Computed values

Task: estimate the r2SCAN result for the Cl–Mg complex (Cl$_{\mathrm{O}}$–Mg$_{\mathrm{Zr}}$) in monoclinic zirconia [No. 14] (remark: the host may rearrange around Cl_O–Mg_Zr(+1)).
Answer: binding energy (positive if they attract) (Cl_O(+1) + Mg_Zr(0) → Cl_O–Mg_Zr(+1)) 1.38 eV

Q: What does HSE06 give for the In–Sc complex (In$_{\mathrm{Hf}}$–Sc$_{\mathrm{Hf}}$) in baddeleyite-type hafnium oxide?
A: The binding energy (positive if they attract) (Fermi level at mid-gap) is -0.17 eV, the binding energy (positive if they attract) (Fermi level at the conduction band's bottom) is -0.17 eV and the binding energy (positive if they attract) (between neutral defects) is 0.20 eV.

Task: estimate the r2SCAN result for the As–vacancy complex (As$_{\mathrm{Si}}$–V$_{\mathrm{O}}$) in alpha-quartz silica (remark: the host may rearrange around As_Si–v_O(+1)).
Answer: binding energy (positive if they attract) (As_Si(+1) + v_O(0) → As_Si–v_O(+1)) 2.88 eV

Task: estimate the r2SCAN result for the Mg–Sr complex (Mg$_{\mathrm{Hf}}$–Sr$_{\mathrm{Hf}}$) in HZO [No. 7] (an ordered alloy) (remark: the host may rearrange around Mg_Hf(0)).
Answer: binding energy (positive if they attract) (Mg_Hf(0) + Sr_Hf(0) → Mg_Hf–Sr_Hf(0)) 1.40 eV